Simulation summary

When NbRbCl3 (P6_3/mmc, #194) is calculated with DFT-PBE, the ΔEf is -1.40 eV/atom.

We ran DFT-r2SCAN on ThTiO4 (I41/amd) and found that its ΔEf is -3.74 eV/atom.

When Cu4ScB (R3m, #160) is calculated with DFT-r2SCAN, the K0 is 159 GPa.

We ran DFT-PBE on CuZrSi2 (P4/nmm, #129) and found that its ΔEf is -0.54 eV/atom.

We ran DFT-PBEsol on Cs3TlF6 (Fm-3m) and found that its calculated density is 5.01 g/cm3.

When Cr3F7 (C2/m, #12) is calculated with r²SCAN+U, the calculated density is 3.70 g/cm3.

When TaB3 (C2/m, #12) is calculated with PET-MAD, harmonic (on a structure that the potential relaxed and DFT didn't), the frequency of the softest zone-centre optic mode with a machine-learning interatomic potential (negative when imaginary) is 114 cm^-1, the highest Γ-point phonon frequency without LO-TO splitting (machine-learning potential) is 930 cm^-1, the lowest vibrational wavenumber among modes that double the unit cell (machine-learned force field, negative when imaginary) is 34 cm^-1, the frequency of the most unstable phonon mode with a machine-learned interatomic potential (negative, or 0 if all modes are stable) is 0 cm^-1, the highest phonon frequency from a machine-learned interatomic potential is 932 cm^-1 and the mean phonon frequency ⟨ω⟩ (MLIP) is 504 cm^-1.

When Y2Lu2LaS5 (I4/mmm, #139) is calculated with DFT-r2SCAN, the shear modulus is 45 GPa.

We ran DFT-r2SCAN on Cu2TbLiP2 (P-3m1, #164) and found that its cell volume per atom is 15.0 Å3/atom.

We ran r²SCAN+rVV10 on TlNa2SbTe4 (I-42m, #121) and found that its calculated density is 5.61 g/cm3 and its cohesive energy (E_coh) is 2.68 eV/atom.

We ran DFT-r2SCAN on CsMnFeSb2 (P42/mmc) and found that its maximum on-site magnetic moment is 3.90 Bohr magnetons, its saturation magnetization is 0.00 T, its Fermi-level spin polarization magnitude is 0.0 % and its FM stabilisation energy against the most favourable competing order is -280 meV per magnetic atom.

When MnCrO2(OH)2 (Fdd2) is calculated with r²SCAN+U, the maximum altermagnetic spin splitting is 0.24 eV, the mean altermagnetic band splitting is 0.033 eV and the stabilization energy of the best altermagnetic state over the best non-altermagnetic state is 1.4 meV per magnetic atom.